wurtzite boron nitride | PET-OMAD-S (machine-learned potential) | lowest optical phonon frequency at Γ (imaginary shown as negative): 447.5 cm⁻¹
rhombohedral LiBiTe$_2$ (No. 166) | SevenNet-0 (machine-learned potential) | lowest optical phonon frequency at Γ (imaginary shown as negative): 54.25 cm⁻¹
Ba2AgAuBi2 (P-6m2) | DFT-r2SCAN | lowest optical phonon frequency at Γ (imaginary shown as negative): 37.43 cm⁻¹
PtAu (P4/mmm) | EAM (force field) | lowest optical phonon frequency at Γ (imaginary shown as negative): 102.6 cm⁻¹
tetragonal RuCo$_2$TiSi$_8$ (No. 123) | SevenNet-l3i5 (machine-learned potential) | lowest optical phonon frequency at Γ (imaginary shown as negative): -76.24 cm⁻¹
chalcopyrite AgGaS2 (I-42d), at 2 GPa | DFT-PBEsol | lowest optical phonon frequency at Γ (imaginary shown as negative): 28.24 cm⁻¹
rhombohedral In$_2$Ga$_3$Sb$_5$ (No. 160) | PET-OMat-S (machine-learned potential) | lowest optical phonon frequency at Γ (imaginary shown as negative): 26.05 cm⁻¹
cubic AgAlGe (No. 216) | DFT-PBEsol | lowest optical phonon frequency at Γ (imaginary shown as negative): 114.8 cm⁻¹
Al4SbP3 (P-43m), +1% uniaxial strain along [001] | GFN1-xTB (tight binding) | lowest optical phonon frequency at Γ (imaginary shown as negative): 74.77 cm⁻¹
tetragonal Ti$_2$Pt$_2$SiGe (No. 115), -2.4% uniaxial strain along [100] | DFT-PBEsol | lowest optical phonon frequency at Γ (imaginary shown as negative): 112.2 cm⁻¹
tetragonal CsPbBr$_2$Cl (No. 123), +2% biaxial strain in the (110) plane | AM05 | lowest optical phonon frequency at Γ (imaginary shown as negative): -33.98 cm⁻¹
monoclinic In$_2$GaAl$_2$P$_5$ (No. 8) | PET-MAD-S 1.6 (machine-learned potential) | lowest optical phonon frequency at Γ (imaginary shown as negative): 62.06 cm⁻¹
tetragonal CSi$_9$ (No. 82) | DFT-PBE | lowest optical phonon frequency at Γ (imaginary shown as negative): 186.2 cm⁻¹
wurtz-stannite Li$_2$CdSnS$_4$, +3.6% biaxial strain in the (001) plane, other dimensions held | DFT-r2SCAN | lowest optical phonon frequency at Γ (imaginary shown as negative): 46.38 cm⁻¹ | mean electronic dielectric constant ε$_∞$: 4.467 | zero-frequency electronic refractive index (directional average): 2.114
layered LCO (No. 166) | PBE+U | lowest optical phonon frequency at Γ (imaginary shown as negative): 244.8 cm⁻¹
tetragonal SnCuO$_2$ (No. 99) | optB88-vdW | lowest optical phonon frequency at Γ (imaginary shown as negative): 153.7 cm⁻¹
monoclinic Zr$_2$WVN$_4$ (No. 8) | PET-OMAD-S (machine-learned potential) | lowest optical phonon frequency at Γ (imaginary shown as negative): 139.8 cm⁻¹
cubic Li$_2$InCd (No. 225) | SevenNet-l3i5 (machine-learned potential) | lowest optical phonon frequency at Γ (imaginary shown as negative): 61.78 cm⁻¹
trigonal Ca$_2$BiCl (No. 156) | DFT (LDA) | lowest optical phonon frequency at Γ (imaginary shown as negative): 83.41 cm⁻¹
defect chalcopyrite ZnGa2Se4 (I-4) | DFT-PBEsol | lowest optical phonon frequency at Γ (imaginary shown as negative): 77.35 cm⁻¹ | mean electronic dielectric constant ε$_∞$: 8.027 | zero-frequency electronic refractive index (directional average): 2.833
monoclinic SnGe$_2$O$_6$ (No. 15), +0.5% biaxial strain in the (001) plane | DFT-PBEsol | lowest optical phonon frequency at Γ (imaginary shown as negative): 57.29 cm⁻¹
Ru2Ni2GeSi (P-6m2) | PET-OMat-S (machine-learned potential) | lowest optical phonon frequency at Γ (imaginary shown as negative): -36.45 cm⁻¹
vacancy-ordered double perovskite Cs2SnCl6 (Fm-3m) | DFT-r2SCAN | lowest optical phonon frequency at Γ (imaginary shown as negative): 50.62 cm⁻¹
La2GaAlO6 (P4/mmm) | DFT (LDA) | lowest optical phonon frequency at Γ (imaginary shown as negative): 84.47 cm⁻¹
tetragonal BTO (No. 99) | rigid-ion Morse (force field) (remark: doubtful) | lowest optical phonon frequency at Γ (imaginary shown as negative): 192.2 cm⁻¹
hcp nickel (No. 194), -0.8% uniaxial strain along [1-100] | DFT-PBEsol | lowest optical phonon frequency at Γ (imaginary shown as negative): 139.4 cm⁻¹
monoclinic In$_2$GaAlAs$_4$ (No. 8), on the lattice of In2GaAlP4 | DFT-r2SCAN | lowest optical phonon frequency at Γ (imaginary shown as negative): 35.85 cm⁻¹ | mean electronic dielectric constant ε$_∞$: 9.931 | zero-frequency electronic refractive index (directional average): 3.151
orthorhombic Sn$_3$Se$_2$Te (No. 71) | PET-OMAD-S (machine-learned potential) | lowest optical phonon frequency at Γ (imaginary shown as negative): -37.23 cm⁻¹
trigonal Ru$_2$RhPt (No. 156) | SevenNet-0 (machine-learned potential) | lowest optical phonon frequency at Γ (imaginary shown as negative): 30.16 cm⁻¹
rhombohedral Mg$_2$CdZn$_3$O$_6$ (No. 146) | DFT-PBEsol | lowest optical phonon frequency at Γ (imaginary shown as negative): 77.92 cm⁻¹
tetragonal CaPbS$_2$ (No. 123), on the lattice of CaPbSe2 | DFT-PBE | lowest optical phonon frequency at Γ (imaginary shown as negative): -31.73 cm⁻¹
Au4InSb (F-43m) | MACE-MPA-0 (machine-learned potential) | lowest optical phonon frequency at Γ (imaginary shown as negative): -40.53 cm⁻¹